Simulation summary

half-Heusler lithium zinc arsenide (space group F-43m), (110)-oriented surface, d_slab = 12.5 Å by PBEsol → surface energy per unit area 0.59 J m-2
ZrMoGe (space group Pnma), (100)-oriented surface, d_slab = 7.0 Å by PET-OMat-S (machine-learned potential) → surface energy per unit area 2.39 J m-2
CaPtSi (space group P21/c), (010)-oriented surface, d_slab = 5.7 Å by PBEsol → surface energy per unit area 1.19 J m-2
CaMg5Sn6 (space group C2/m), (010)-oriented surface, d_slab = 21.5 Å by rev-vdW-DF2 (remark: doubtful: it includes the strain energy of another functional's geometry) → surface energy per unit area 0.57 J m-2
Cs2MoO2S2 (space group C2/c), (001)-oriented surface, d_slab = 13.1 Å by optB86b-vdW+U (remark: doubtful: it includes the strain energy of another functional's geometry) → surface energy per unit area 0.24 J m-2
Ba5SnS6 (space group C2/m), (010)-oriented surface, d_slab = 19.9 Å by LDA (remark: doubtful: it includes the strain energy of another functional's geometry) → surface energy per unit area 0.72 J m-2
platinum silicide (PtSi) (space group I4/mcm), (101)-oriented surface, d_slab = 8.0 Å by SevenNet-l3i5 (machine-learned potential) → surface energy per unit area 1.32 J m-2
Y5AgIn4 (space group P4/mmm), (110) surface, 10.0 Å film by r2SCAN+SOC → surface energy per unit area 0.95 J m-2